Calculated properties

compound	space group	system	method	remark	result
InGaTe3	Cmc21	-	SCAN+rVV10	-	volume 32 Å³ per atom
CdHgZn2Se4	R3m	-	rev-vdW-DF2	-	calculated band gap 0.0 eV
MgZrN2	R-3m	-2% biaxial strain in the (0001) plane	DFT-HSE06	-	calculated band gap 1.9 eV
B1 strontium monoxide	-	-	LDA (VWN)	-	hole mass (harmonic mean over directions) 0.812 m_e
FeTeSe	Pmn21	-	GW (G0W0@HSE06)	-	calculated smallest direct gap 1.542 eV
Ba3P2O2Se6	P-3m1	-	DFT-PBEsol	without LO-TO splitting	highest zone-center phonon 1051 cm⁻¹
HfZrMg10	C2/m	-	r2SCAN+rVV10	-	volume 22 Å³ per atom
GaAl3PAs3	Cm	biaxially strained by -1% in the (010) plane	DFT-r2SCAN	-	calculated band gap 1.7 eV
YScCuNi	F-43m	-	SevenNet-l3i5 (machine-learned potential)	-	formation energy -0.3 eV per atom
NbRuMo4	Cmmm	-	PBEsol+DMFT	-	largest lasting moment of a d shell in the paramagnet 0.151 μB; largest instantaneous moment of a d shell 1.756 μB; mass enhancement of the quasiparticles 1.139
BaIrSiO6	P312	+1% uniaxial strain along [11-20]	optB86b-vdW	-	density of states within about 0.2 eV of the Fermi level 0.646 states/eV per atom; spin polarisation near the Fermi level 28.16 %; largest spin moment on one atom 0.772 μB
CaInO6I	P312	-	GAM	-	elastic Debye temperature 405.4 K
CoPdCu	Imm2	-	EAM (force field)	-	volume 13 Å³ per atom
Mg3Cd2HgTe6	P3m1	-	DFT (LDA)	-	hole mass (harmonic mean over directions) 0.202 m_e
zinc telluride (ZnTe)	F-43m	-	DFT (LDA)	-	birefringence (extraordinary less ordinary index) 0.000
Pt2Ga2Al	P-3m1	-	PET-OMat-S (machine-learned potential)	-	lowest optical phonon at the zone centre (negative if imaginary) 89.50 cm⁻¹
TaSi	Pnma	+0.5% uniaxial strain along [001]	DFT-HSE06	-	volume 15 Å³ per atom
MgHgZn3Te5	R3m	-	MACE-MPA-0 (machine-learned potential)	-	shear modulus (Hill average) 17.06 GPa; Young's modulus (Hill average) 44.88 GPa; elastic constant C11 64.47 GPa; elastic constant C12 32.02 GPa; elastic constant C13 23.90 GPa; elastic constant C33 76.86 GPa
LiInSnTe3Se	P1	-	PET-OMAD-S (machine-learned potential)	-	bulk modulus 21 GPa
Ba3HfZr2O9	P-3m1	strained +3.38% in shear between [0001] and [11-20]	MACE-MPA-0 (machine-learned potential)	-	energy relative to the unstrained cell 5.221 meV/atom; shear stress 3.252 GPa
Ca4PBiCl2	P2/m	-	DFT (LDA)	-	hole mass (harmonic mean over directions) 0.294 m_e; highest zone-centre vibration of the computed cell 263.6 cm⁻¹
PtRuCuAl3	Pmm2	-	DFT-HSE06	-	formation energy -0.3 eV per atom
NaGaAs	C2/m	biaxially strained by -3% in the (001) plane	DFT-r2SCAN	-	lowest optical phonon at the zone centre (negative if imaginary) 80.43 cm⁻¹
Pt2AuIn	P4/mmm	-	HISS	-	volume 17 Å³ per atom